Calculated properties

Crystal & Case & Theory & Remark & Distance from 6-fold coordinated aluminum to the nearest tellurium atom [Å] & Maximum Al-Te distance for Al with 6 neighbors [Å] & Distance from 4-fold coordinated gallium to the nearest tellurium atom [Å] & Maximum Ga-Te distance for Ga with 4 neighbors [Å] \\
\hline
α-In2Se3-type AlGaTe3 QL, atomic order Te-Al-Te-Ga-Te (bottom first) & the polar form is the one with its fourfold metal below, in the reversed form with its fourfold metal above, on the polar form's lattice & r2SCAN+rVV10 & not checked against measurements; the polar form is unstable & 2.73 & 2.89 & 2.55 & 2.67 \\